Compound; Space group; System; Theory; Remark; Calculated band gap E_g [eV]
CsKBe2Br6; Cm; +1.5% biaxial strain in the (100) plane, other dimensions held; mBEEF; -; 5.18
Mg5SSe4; No. 71; +3.6% uniaxial strain parallel to [010]; r²SCAN; -; 2.41
molybdenum tribromide (MoBr3); No. 167; -; PBEsol+DMFT; not the ground state; 1.14
CuNiW2; No. 123; -; HSE06; -; 0.00
BiMgZr; No. 129; -; HSE06; -; 0.00
AgRh2Sc3; No. 123; -; vdW-DF2; -; 0.00
Al3LaNi2; No. 191; -; HSE12s; -; 0.00
SnGe; P-6m2; +0.75% uniaxial strain along [0001]; HSE06; -; 0.00